(VO)₂F₄·3H₂O in C2/c by r2SCAN+U+rVV10 shifted to the HSE06 gap => refractive index at long wavelengths 1.64, electronic permittivity 2.70, refractive index at 589 nm 1.66, birefringence at long wavelengths 0.221, birefringence at 589 nm 0.237, Abbe number 46
YbCO3 in Pmmn by r2SCAN shifted to the HSE06 gap + spin-orbit coupling => refractive index at long wavelengths 2.04, electronic permittivity 4.18, refractive index at 589 nm 2.20, birefringence at long wavelengths 0.132, birefringence at 589 nm 0.127, Abbe number 6.0
YRb₂IO₆ in R-3m by r2SCAN shifted to the HSE06 gap => refractive index at long wavelengths 1.77, electronic permittivity 3.14, refractive index at 589 nm 1.80, birefringence at long wavelengths 0.034, birefringence at 589 nm 0.037, Abbe number 44
MoBr₂Cl in Pmmn by r2SCAN+U+rVV10 shifted to the HSE06 gap => refractive index at long wavelengths 2.13, electronic permittivity 4.54, refractive index at 589 nm 2.25, birefringence at long wavelengths 0.205, birefringence at 589 nm 0.260, Abbe number 12
KPb2LaBr8 in P2/m by r2SCAN shifted to the HSE06 gap + spin-orbit coupling => refractive index at long wavelengths 1.99, electronic permittivity 3.98, refractive index at 589 nm 2.09, birefringence at long wavelengths 0.062, birefringence at 589 nm 0.071, Abbe number 14
Ra2PoO in P4/nmm by r2SCAN shifted to the HSE06 gap + spin-orbit coupling => refractive index at long wavelengths 2.36, electronic permittivity 5.58, refractive index at 589 nm 2.71, birefringence at long wavelengths 0.090, birefringence at 589 nm 0.216, onset of direct absorption at 1 per μm 1.96 eV
Na2BaCeF8 in I-4m2 by r2SCAN shifted to the HSE06 gap => refractive index at long wavelengths 1.54, electronic permittivity 2.36, refractive index at 589 nm 1.56, birefringence at long wavelengths 0.007, birefringence at 589 nm 0.008, Abbe number 34
HgAg₂SiSe₂S₂ in C2 by r2SCAN shifted to the HSE06 gap => refractive index at long wavelengths 2.67, electronic permittivity 7.11, refractive index at 589 nm 2.94, birefringence at long wavelengths 0.061, birefringence at 589 nm 0.143, onset of direct absorption at 1 per μm 1.46 eV
CrThS3 in Pnma by r2SCAN shifted to the HSE06 gap => refractive index at long wavelengths 2.80, electronic permittivity 7.82, refractive index at 589 nm 3.18, birefringence at long wavelengths 0.182, birefringence at 589 nm 0.477, onset of direct absorption at 1 per μm 2.28 eV
Ba2CdZnO2Te2 in P3m1 by r2SCAN+rVV10 shifted to the HSE06 gap => refractive index at long wavelengths 2.34, electronic permittivity 5.47, refractive index at 589 nm 2.50, birefringence at long wavelengths 0.179, birefringence at 589 nm 0.261, onset of direct absorption at 1 per μm 2.75 eV
C₆H₂₂Cl₇N₄Rh in C2/c by r2SCAN+rVV10 shifted to the HSE06 gap => refractive index at long wavelengths 1.74, electronic permittivity 3.04, refractive index at 589 nm 1.78, birefringence at long wavelengths 0.015, birefringence at 589 nm 0.017, Abbe number 30
Cs2PbFeCl6 in Immm by r2SCAN+U+rVV10 shifted to the HSE06 gap => refractive index at long wavelengths 1.87, electronic permittivity 3.49, refractive index at 589 nm 1.92, Abbe number 23, onset of direct absorption at 1 per μm 3.90 eV, calculated onset above band gap 0.32 eV
CuLa₃O₂Se₃ in Pnma by r2SCAN shifted to the HSE06 gap => refractive index at long wavelengths 2.67, electronic permittivity 7.15, refractive index at 589 nm 3.18, birefringence at long wavelengths 0.040, birefringence at 589 nm 0.293, onset of direct absorption at 1 per μm 1.92 eV
C₁₈H₂₆N₆O₁₀ in P-1 by r2SCAN+rVV10 shifted to the HSE06 gap => refractive index at long wavelengths 1.68, electronic permittivity 2.83, refractive index at 589 nm 1.71, birefringence at long wavelengths 0.265, birefringence at 589 nm 0.292, Abbe number 36
MgCrVP₂O₈F₂ in P-1 by r2SCAN+U shifted to the HSE06 gap => refractive index at long wavelengths 1.71, electronic permittivity 2.92, refractive index at 589 nm 1.74, birefringence at long wavelengths 0.128, birefringence at 589 nm 0.136, Abbe number 32
Gd₂C₃N₆ in R-3c by r2SCAN shifted to the HSE06 gap => refractive index at long wavelengths 1.87, electronic permittivity 3.51, refractive index at 589 nm 1.92, birefringence at long wavelengths 0.516, birefringence at 589 nm 0.565, Abbe number 27